hybrid DFT (HSE06) run on In₂Ga₂S₅Se in #5, [100] axis strained uniaxially by -1.5% finished: volume = 20.6 Å³/atom